crystal; symmetry; case; functional; result
orthorhombic V4O9; Pnma; [010] axis strained uniaxially by +1%; r2SCAN; computed bandgap 0.0 eV
V2MoSe4Te2; P-6m2; -; rev-vdW-DF2; "a-axis lattice constant 3.390 Å; unit cell dimension c 20.17 Å; theoretical density 6.362 g/cm³; average nearest-neighbor distance 2.579 Å"
trigonal CsKSn2As2; P3m1; -; r2SCAN; atomic volume 34 Å^3/atom
rhombohedral CdBi2S4; R-3m; [1-100] axis strained uniaxially by -1.5%; HSE06+D3; computed bandgap 1.7 eV